Simulation summary

LiYSSe (R3m) by evGW0@PBEsol → theoretical band gap 3.07 eV
YAlSi2O7 (C2) by DFT-PBEsol → VRH shear modulus G 72.81 GPa, Young's modulus (Voigt–Reuss–Hill average) 189.3 GPa, Poisson's ratio from the Hill-averaged bulk and shear moduli 0.300, v_L (polycrystal) 8.055 km s⁻¹, transverse acoustic velocity v_T in polycrystalline form 4.307 km s⁻¹
CuNbO3 (C2/m), +2.4% biaxial strain in the (001) plane by DFT-PBEsol (remark: doubtful) → ε_s 18.3
Li2LaScTe4 (P2/m), in the Li2LaYTe4 lattice by HISS → theoretical band gap 1.88 eV
Ba2CN2BrCl (Cm) by DFT-r2SCAN (remark: doubtful) → hole effective mass m_h* harmonically averaged over directions 7.126 m0
HfZn5 (Cmmm) by DFT-PBEsol → electronic density of states near the Fermi level (within about 0.2 eV) 0.342 states/eV per atom, VRH shear modulus G 54.98 GPa, Young's modulus (Voigt–Reuss–Hill average) 140.8 GPa, Poisson's ratio from the Hill-averaged bulk and shear moduli 0.281, v_L (polycrystal) 4.414 km s⁻¹, transverse acoustic velocity v_T in polycrystalline form 2.437 km s⁻¹
RuRh4Ti5 (P4/mmm) by LDA (VWN) → theoretical band gap 0.00 eV
LaMn2AlGaSi (P4mm) by DFT-r2SCAN (remark: doubtful: it relaxed to a cell whose proportions differ from the given one's by over 8%; without LO-TO splitting) → highest phonon wavenumber at q = 0 (without LO–TO splitting) 511 cm^-1
pyrite-type GeN2, (001) in-plane biaxial strain of +1% by r2SCAN-L → elastic strain energy 2.363 meV/atom, average in-plane stress (σ_xx + σ_yy)/2 (tensile > 0) 5.261 GPa
Li2CdSnS4 (I-42m), -3% biaxial strain in the (001) plane by DFT-r2SCAN → elastic strain energy 7.884 meV/atom, average in-plane stress (σ_xx + σ_yy)/2 (tensile > 0) -1.920 GPa
ZrV4W (F-43m), at 6 GPa by DFT-r2SCAN → frequency of the lowest Γ-point optical mode (negative values denote imaginary frequencies) 158.4 cm^-1
Pd4S (P-421c) by PET-OMat-S (machine-learned potential) → volume per atom 15.2 Å^3/atom
ordered Ba0.5Sr0.5F (R-3m) by SOGGA (remark: without LO-TO splitting) → highest phonon wavenumber at q = 0 (without LO–TO splitting) 283 cm^-1
In7P2As2Sb3 (I-4m2) by DFT-r2SCAN → volume per atom 30.4 Å^3/atom
ordered Ba0.5Ca0.5Se (P63/mmc) by DFT-r2SCAN → ε_s 11.2
LiYAl4 (P-3m1) by PET-OMat-S (machine-learned potential) → frequency of the lowest Γ-point optical mode (negative values denote imaginary frequencies) 122.3 cm^-1
IrRu (Pmmn) by BEEF-vdW → volume per atom 14.3 Å^3/atom
ordered PbGe0.25Sn0.75 (Amm2), (010) in-plane biaxial strain of -1.6% by PET-MAD-S 1.6 (machine-learned potential) → elastic strain energy 3.968 meV/atom, average in-plane stress (σ_xx + σ_yy)/2 (tensile > 0) -1.101 GPa
CsYS2 (P63/mmc) by DD-r2SCANH → theoretical band gap 3.79 eV
Sn2CN4 (Aea2), -1.2% [001] uniaxial strain by DFT-r2SCAN → elastic strain energy 0.715 meV/atom, uniaxial tensile stress (negative in compression) -0.999 GPa
YNiGe (P4/nmm) by DFT-PBEsol (remark: doubtful) → c-axis unscreened plasma energy 2.825 eV
AlScIn2N4 (Cmmm) by MACE-MPA-0 (machine-learned potential) → K_0 190 GPa
SrLiAs (P-6m2) by DFT-PBEsol → θ_D from the mean sound velocity 309.4 K
Hf2SnS2Se4 (P3m1), (0001) in-plane biaxial strain of -3% by r2SCAN+D3(BJ) (remark: without LO-TO splitting) → highest phonon wavenumber at q = 0 (without LO–TO splitting) 351 cm^-1